Calculated properties

Within r²SCAN+U shifted to the HSE06 gap, Cs4CaMn3F12 (No. 229) is found to have a long-wavelength refractive index of 1.56, an electronic part of the relative permittivity (ε_el) of 2.43, an index of refraction n for 589 nm light of 1.57, an Abbe number of 78, a lowest photon energy with direct absorption coefficient α_dir ≥ 1 μm⁻¹ of 6.80 eV and a computed absorption onset relative to the band gap of 0.80 eV.

Within r2SCAN meta-GGA, Ba5Si4 (No. 12) is found to have a bulk modulus of 29 GPa.

Within r2SCAN meta-GGA, Ba2MgGa2 (No. 12) is found to have a (ρλ)_max (worst transport axis) of 47.9 ×10⁻¹⁶ Ω m².

Within r2SCAN meta-GGA, YGa2Sn (P4/mmm) is found to have a density of states at the Fermi level of 0.47 per eV per atom.

SrIn4 (No. 12) was studied in r2SCAN meta-GGA, where its real part of the dielectric constant at a wavelength of 633 nm equals -5.2 and its imaginary permittivity ε″ at 633 nm equals 26.

ZnSeBr (No. 10) was studied in r²SCAN+rVV10, where its shortest Se–Se bond length equals 2.40 Å and its first-neighbor distance r(Zn–Br) equals 2.44 Å.

Within r²SCAN+U, LuMn2O5 (No. 55) is found to have a first-neighbor distance r(Mn–O) of 1.86 Å and a first-neighbor distance r(Lu–O) of 2.29 Å.

Ag3P2O7 (No. 74) was studied in r2SCAN meta-GGA, where its θ_CW equals -149 K.

Within r²SCAN+rVV10, AuSn5Se4 (No. 139) is found to have a plasma energy ħω_p of 4.31 eV, a square root of the mean-square Fermi velocity of 9.30 ×10⁵ m/s, a λ × ρ_0 of 26.2 ×10⁻¹⁶ Ω m², a minimum plasma frequency of 4.12 eV, a largest intraband plasma frequency of 4.65 eV and a ρλ product along the best axis of 20.0 ×10⁻¹⁶ Ω m².

Within r2SCAN meta-GGA, HfZrInC (No. 164) is found to have a first-neighbor distance r(Hf–C) of 2.28 Å, a first-neighbor distance r(Zr–C) of 2.29 Å and a first-neighbor distance r(Hf–In) of 3.14 Å.

Within r2SCAN meta-GGA, Y2Pd5Au5 (No. 12) is found to have a density of states at the Fermi level of 0.28 per eV per atom.

Within r²SCAN+rVV10, In2Se2S (No. 109) is found to have an average QTAIM atomic volume of In of 20.6 Å3, an average QTAIM atomic volume of Se of 36.6 Å3 and an average QTAIM atomic volume of S of 41.2 Å3.